With r2SCAN, we obtain for an O atom (bonded to 1 In and 2 Ga; 3.00 Å from the defect) at interstitial H (charge +1; as a hydroxyl; nearest metals Ga at 2.5 Å, Ga at 2.5 Å, Ga at 2.7 Å, Ga at 2.7 Å and Ga at 2.8 Å) in amorphous multicomponent oxide with In, Ga and Zn cations in a mole ratio of 1:4:1 (remark: such values missed their lab check; a learned potential made the glass) a ¹⁷O QCC (C_Q) of 5.56 MHz and a η (EFG) of 0.59.
With transition-state theory on HSE06-D3(BJ)//r2SCAN+rVV10, we obtain for the reaction N-H* + MoCp2H2 → N-MoH(C5H5)2* + H2 (MoCp2H2 = bis(cyclopentadienyl)dihydridomolybdenum) at a full inhibitor layer of acetylacetone (enol) (bound by Hacac + NH2* → C5H7O2* + NH3; 3.4 per nm²), less one molecule per cell, on a-Si3N4 surface bearing 4.3 NH2 groups and 4.3 NH groups per nm² (1.16 nm² supercell, gas pressure 10 Pa) (remark: not checked against measurements; a spectator ligand has slipped on or left its metal; an unconfirmed saddle; its edge-sharing tetrahedra may be unusually reactive; one patch of a glass that a learned potential made; the separated products may be too high; the slab has a lower form; with estimated vibrations) a log10 of the net turnover frequency in s⁻¹ at 150 °C, neglecting competing reactions of -34.0, a log10 of the net turnover frequency in s⁻¹ at 250 °C, neglecting competing reactions of -27.8 and a log10 of the net turnover frequency in s⁻¹ at 350 °C, neglecting competing reactions of -23.6.
With transition-state theory on HSE06-D3(BJ)//r2SCAN+rVV10, we obtain for the etch step *NH + HBr(g) → Br (on 1 Ga) + *NH-H (HBr splitting its H-Br bond; once the site has reacted with 1 HBr) on bare GaN(10-10) (0.99 nm² cell) (remark: not checked against measurements) a log10(r/s⁻¹) for barrier crossing per vacant site from the gas at 1 Torr and 250 °C of 4.2, a log10(r/s⁻¹) for barrier crossing per vacant site from the gas at 1 Torr and 600 °C of 3.8, a log base 10 of the per-second reaction rate constant of the adsorbed species at 25 °C of 5.4, a log base 10 of the per-second reaction rate constant of the adsorbed species at 250 °C of 8.3 and a log base 10 of the per-second reaction rate constant of the adsorbed species at 600 °C of 9.8.
Calculations on solid Ca(diglyme)(C2H12B2N)2 (C2H12B2N has SMILES [BH3-][N+]([BH3-])(C)C) (molecular solid crystallizing in Pnma with 4 formula units in the primitive cell) with r2SCAN-D4//rev-vdW-DF2 (remark: the same calculation in rev-vdW-DF2 missed its lab check on differences between like compounds) yield a sublimation energy excluding zero-point and thermal contributions of 127.7 kJ mol⁻¹, a sublimation enthalpy at 298 K from the static energy with a −2RT correction of 122.7 kJ mol⁻¹ and a static sublimation energy (D4 dispersion term only) of 68.2 kJ mol⁻¹.
Calculations on one CH4 molecule in borophosphosilicate glass with three B and two P to 14 Si (modelled as Si28B6P4O75) (at one cell's bottleneck, in a ring of 7 Si, 1 B, 3 P and 11 O atoms, centred 2.22 Å from the nearest atom of the undisturbed glass, closest contact H to O 2.15 Å) with transition-state theory on r2SCAN+rVV10 (remark: not checked against measurements; the glass is a bond-switching model; uncertain by an order of magnitude or more; a real film may be far more permeable) yield a base-10 logarithm of the gas permeability of that cell in mol/(m·s·Pa) at 25 °C in the dilute limit of -31.6, a base-10 logarithm of the gas permeability of that cell in mol/(m·s·Pa) at 200 °C in the dilute limit of -25.4, a base-10 logarithm of the gas permeability of that cell in mol/(m·s·Pa) at 400 °C in the dilute limit of -22.2 and a base-10 logarithm of the gas permeability of that cell in mol/(m·s·Pa) at 900 °C in the dilute limit of -18.8.
With scalar-relativistic PBE0, we obtain for a two-atom system of uncharged Cl and Ga in free space (zero of energy at infinitely separated atoms, lowest electronic state obtained) (remark: not checked against measurements) an interatomic potential at 0.5 Å of 1028.2 eV, an interatomic potential at 0.6 Å of 561.7 eV, an interatomic potential at 0.7 Å of 316.1 eV, an interatomic potential at 0.8 Å of 189.7 eV, an interatomic potential at 0.9 Å of 119.9 eV and an interatomic potential at 1 Å of 77.85 eV.
With transition-state theory on r2SCAN+rVV10, we obtain for the reaction O-H* + HfCp2Cl2 → O-Hf(C5H5)Cl2* + CpH (HfCp2Cl2 = dichlorobis(cyclopentadienyl)hafnium) at a full inhibitor layer of bis(dimethylamino)dimethylsilane (bound by SiMe2(NMe2)2 + H* → SiC4H12N* + C2H7N; 1.7 per nm²), less one molecule per cell, on a-HfO2 (6.7 OH/nm²) (1.19 nm² supercell, gas pressure 10 Pa) (remark: not checked against measurements; from a constrained structure, not a true saddle; one patch of a glass that a learned potential made; with estimated vibrations) a log10 of the attempt frequency for reaction from the adsorbed state in s⁻¹ at 250 °C of 11.6 and a decadic logarithm of the rate coefficient in s⁻¹ for reaction out of the adsorbed state at 250 °C of -9.8.
Calculations on the reaction Ir(CH3NC(CH2)NCH3)* → Ir* + CH3NC(CH2)NCH3* on Si-terminated IrSi(011) (axes b < a < c) with optB88-vdW//rev-vdW-DF2 (remark: the same calculation in rev-vdW-DF2 missed its lab check) yield an energy barrier for the surface reaction from the adsorbed initial state of 1.26 eV.
With LAK on r2SCAN geometries, we obtain for a Ga atom (neighbours O at 1.87, 1.87 and 1.90 Å; H at 1.58 Å; nearest metal Ga at 2.81 Å; 1.58 Å from the defect) at an O vacancy holding one H (charge -1; as H on metal; the missing O was bonded to 1 Ga and 2 Zn; nearest metals Ga at 1.8 Å, Zn at 2.3 Å, Zn at 2.7 Å, In at 3.1 Å and Ga at 3.8 Å) in InGaZnO4 in a low-density amorphous state at 4.75 g/cm³ (remark: such values missed their lab check; a learned potential made the glass; metals trap two of the electrons, and in HSE06 such forms are almost never as stable as charge +1) a nuclear quadrupole coupling constant C_Q of ⁷¹Ga of 25.0 MHz and a η (EFG) of 0.49.
With r2SCAN + T-matrix and Boltzmann transport, we obtain for Cu_i in bixbyite indium oxide (charge state +1, free-carrier scattering neglected, defect concentration 1 × 10²⁰ cm⁻³) (remark: this method missed its lab check on dopants that give free carriers; the defect's scattering is probably a little low; rough, as an atom is too loosely held to be harmonic) a κL (300 K, massless defect, IFC perturbation only) of 7.42 W/mK.
With PBE0-D3(BJ)//ωB97X-D3(BJ), we obtain for the gas-phase dissociative electron attachment e⁻ + HfMeF3 → HfF3⁻ + CH3 (remark: not checked against measurements) a reaction threshold energy from thermochemistry at 0 K of 2.24 eV.
Calculations on the gas-phase reaction CuBr2 → CuBr + Br with ωB97M(2)//PBE0-D3(BJ) yield a ΔH_diss(298 K) of the bond of 197.0 kJ mol⁻¹.
With harmonic transition-state theory on rev-vdW-DF2, we obtain for the reaction SiF3CH3* → SiF2CH3* + F* on Si-terminated C49-TiSi2(021) (axes a < c < b) (remark: this method missed its lab check on barriers; DFT didn't follow the whole path) a 200 °C forward rate constant, log10(k/s⁻¹) of 4.8, a 300 °C forward rate constant, log10(k/s⁻¹) of 6.0, a 400 °C forward rate constant, log10(k/s⁻¹) of 6.8, a log10 of the reverse rate constant in s⁻¹ at 300 °C, per site at unit coverages of 4.2 and a log10 γ at 300 °C, γ = reaction probability per gas-surface collision of -7.3.
With r2SCAN-D4/SMD//B3LYP-D4, we obtain for the reaction of H3PO4(aq) with the low-k SiOCH model cluster Si(CH3)2(OH)-OH that cleaves the Si–O bond (direct mechanism with no adduct intermediate, 3 additional explicit waters, etchant concentration 1 mol/L) (remark: this method missed its lab check) a G(reactant complex) − G(separated reactants) at 25 °C of 7.2 kJ mol⁻¹, a ΔGTS vs. isolated reactants (Si–O formation + Si–O scission + 2 H transfers, T = 25 °C) of 86.5 kJ mol⁻¹ and a free energy of the product complex with respect to the isolated reactants at 25 °C of -3.3 kJ mol⁻¹.
With harmonic transition-state theory on rev-vdW-DF2, we obtain for SiHSiH* dissociation to 2 SiH* on Ru(10-15) (remark: this method missed its lab check on barriers; an adsorbate has partly split) a 200 °C forward rate constant, log10(k/s⁻¹) of 4.3, a 300 °C forward rate constant, log10(k/s⁻¹) of 5.8 and a 400 °C forward rate constant, log10(k/s⁻¹) of 6.9.
With r2SCAN, we obtain for a Zn atom (bonded to 4 O; 2.59 Å from the defect) at interstitial H (charge +1; as a hydroxyl; nearest metals Zn at 2.3 Å, In at 2.5 Å, Zn at 2.6 Å, In at 2.7 Å and Zn at 3.2 Å) in amorphous multicomponent oxide with In, Ga and Zn cations in a mole ratio of 1:1:2 (remark: not checked against measurements; a learned potential made the glass; without the cell's charged background, about 0.2 eV higher per unit of positive charge; with the core hole its sign may differ) a Zn 1s binding energy shift without final-state effects, relative to the Zn average in the defect-free film of 0.01 eV and an initial-state Zn 1s core-level binding energy shift relative to the same atom in the defect-free structure of 0.09 eV.
With transition-state theory on RPBE//r2SCAN+rVV10, we obtain for the etch step (*O)3Si(OH) + HF(g) → (*O)2SiF(OH) + *OH (HF breaking the Si-O back bond, with a neighbouring group of the surface as the proton's relay) on a-SiO2 with 4.1 OH/nm² (initial first coordination shell of one Si: four O neighbors at 1.59, 1.61, 1.64, 1.65 Å, in-plane cell area 1.45 nm²) (remark: r2SCAN+rVV10 missed its lab check on barriers; one patch of a glass that a learned potential made; one site of one small amorphous model; the surface is metastable, as it has a lower form) a log10(rate/s⁻¹) per free site, from the gas at 1 Torr and 250 °C of -5.7, a log10(rate/s⁻¹) per free site, from the gas at 1 Torr and 600 °C of -2.5, a log10 of the kinetic constant in s⁻¹ for the adsorbed molecule passing over the barrier at 25 °C of -8.8, a log10 of the kinetic constant in s⁻¹ for the adsorbed molecule passing over the barrier at 250 °C of 0.0 and a log10 of the kinetic constant in s⁻¹ for the adsorbed molecule passing over the barrier at 600 °C of 4.6.
With ωB97X-D3(BJ), we obtain for gaseous Zr(MeCp)2⁺ (doublet, cation of: bis(methylcyclopentadienyl)zirconium) a shortest distance from the central zirconium atom to a ligand carbon atom of 2.394 Å, a center-to-ligand d_max(Zr–C) of 2.484 Å and a MeCp-Zr-MeCp angle of 139 degrees.
Calculations on an O atom (neighbours Ga at 1.84 Å (which has 4 O), Ga at 1.93 Å (5 O), Zn at 2.04 Å (5 O)) in amorphous multicomponent oxide with In, Ga and Zn cations in a mole ratio of 1:3:2 (sample 1, generated by quenching, no defect introduced, smeared by 1 eV, energy axis anchored to the peak position measured for ZnO) with r2SCAN with a full core hole (remark: such values missed their lab check; a learned potential made the glass) yield an O K-edge absorption onset at a cross section of 0.25 Mb of 531.98 eV, a normalized first moment of the O K-edge XAS spectrum over 528–548 eV of 538.83 eV, an energy position of peak 1 of 5 in the O K-edge X-ray absorption near-edge structure of 533.7 eV, an O K-edge absorption peak energy (2nd of 5 peaks) of 535.8 eV, an energy of the 3rd of 5 peaks in the O K-edge XAS spectrum of 537.7 eV and an oxygen K-edge absorption peak energy (4th of 5 peaks) of 539.5 eV.
With ωB97M-V//r2SCAN+rVV10, we obtain for the reaction Zr* + H(Me2amd)(g) → Zr(Me2amd)* + H* (on O) (Me2amd = N,N'-dimethylacetamidinate) at a top Zr atom (originally bonded to 6 O) on bare monoclinic ZrO2(-111) (1.33 nm² cell) (remark: not checked against measurements) an energy change on ligand uptake of -2.23 eV.
Calculations on vacancy-assisted diffusion of substitutional phosphorus on nitrogen sites in rock-salt zirconium nitride (path: the lowest for long-range travel) with r2SCAN (remark: not checked against measurements) yield a migration energy of 3.86 eV, a pressure derivative of the migration barrier, dE_m/dP of 3.8 Å³, a strain derivative of the migration barrier for biaxial strain in the (001) plane (tensile positive), minimum over orientations of -369 meV/%, a highest slope of migration energy vs. tensile biaxial strain in the (001) plane among hop orientations of 39 meV/%, a min. dE_m/dε over orientations (uniaxial stress ∥ [100], tensile ε > 0) of -152 meV/% and an upper limit over orientations of the slope of hopping barrier versus tensile strain, uniaxial loading along [100] of 184 meV/%.
With r2SCAN+rVV10, we obtain for the reaction N-H* + Zr(NMe2)4 → N-Zr(NMe2)3* + HNMe2 (first ligand exchange) on (NH2 + H)/Si(100)-(2×1) at one pair per dimer with all NH2 along the same edge of the row (in-plane supercell area of 1.18 nm²) (remark: its k-points omit Γ, so the gap may be too wide) a vacuum-referenced LUMO level of the slab after the step and desorption of any gaseous product of -2.56 eV.
With r2SCAN+rVV10//rev-vdW-DF2, we obtain for NbBr adsorbate on NbSi2(10-12), Si-terminated (remark: the same calculation in rev-vdW-DF2 missed its lab check) an energy of formation from Nb(s), HBr(g) and H2(g) of -2.27 eV.
With rev-vdW-DF2, we obtain for the reaction Ta(N(CH3)2)(NH2)* → Ta(N(CH3)2)* + NH2* on N-terminated ε-TaN(10-11) a stretched Ta-N bond length in the TS geometry (bond breaking) of 3.26 Å, an imaginary frequency of the transition state (magnitude, rigid slab) of 145 1/cm, a q_ads(TS), net Bader charge of -0.44 e and a ZPE correction to Ea,fwd of -0.04 eV.
With HSE06 on r2SCAN+rVV10 geometries, we obtain for layered hexagonal (held flat) GaN with Ca on 4.17% of the cation sites and Zr on 4.17% of the cation sites (stress-free, one quasi-random Ga44Ca2Zr2N48 cell) (remark: not checked against measurements) a valence-band-edge shift from the wurtzite phase, referenced to the anions of 0.54 eV and a conduction band minimum relative to that of the wurtzite phase, anion-aligned of -0.02 eV.
Calculations on substitutional Mg at the Sc site 0.2 Å below the Al/Sc-terminated Al3Sc(111) surface with rev-vdW-DF2 (remark: this method missed its lab check on pure metals) yield a substitution energy of Mg for Sc relative to bulk Mg and bulk Sc of 1.32 eV and a segregation energy ΔE_seg referenced to a like site 4.9 Å beneath the surface (negative values favour this site) of -0.84 eV.
Calculations on gaseous RuCl2(OH)⁺ (triplet, cation of: dichloro(hydroxo)ruthenium) with B2GP-PLYP-D3(BJ)//ωB97X-D3(BJ) (remark: the singlet is spin-contaminated, so the true gap is probably about twice this) yield an electronic energy difference (singlet minus triplet) of 0.33 eV.
With RPBE + harmonic transition-state theory on rescaled rev-vdW-DF2 geometries and vibrations, we obtain for outward diffusion of O at the Si-terminated MnP-type RhSi(011) surface (axes b < a < c, 1.3 O atoms/nm², from its most stable site up to 2.15 Å deep to that on the surface) (remark: not checked against measurements) a log10 k (k in s⁻¹) at 200 °C of 4.5, a log10 k (k in s⁻¹) at 300 °C of 6.0 and a log10 k (k in s⁻¹) at 400 °C of 7.0.
With HSE06, we obtain for a Ge dangling bond (backed by three Ge) near the interface of GeO2 on Ge(001) (0.9 Å into the Ge from interface 1, total charge 0, reaction: Ge• + H2 → Ge-H + H) (remark: one path at one site in one model; not checked against measurements) a barrier for the forward reaction of 1.47 eV, a barrier height for the reverse reaction of 0.04 eV and a reaction energy, ΔE of 1.43 eV.
Calculations on the aqueous-phase reaction between Si(NH2)3(NHCH3) and H2O forming CH3(NH2) and Si(OH)(NH2)3 (undissociated species, c = 1 mol/L, pure H2O as implicit solvent only) with ωB97M-V/SMD//B3LYP-D4 (remark: checked against only a few measurements) yield a free energy of reaction ΔGr (T = 25 °C) of -56.9 kJ mol⁻¹ and an electronic energy of reaction of -47.4 kJ mol⁻¹.
With ωB97M-V//ωB97X-D3(BJ), we obtain for gaseous Si(CH2tBu)F3 (name: trifluoro(neopentyl)silane) a cation ΔE_relax (neutral geometry → loosely bound fragments) of -1.20 eV.
With LDA on PBEsol geometries, we obtain for randomly placed B atoms on Si sites in NiSi2 in Fm-3m (12.1 per 100 lattice sites, or 18% of the Si sites) a Fermi-level DOS per atom of 0.23 states/(eV atom).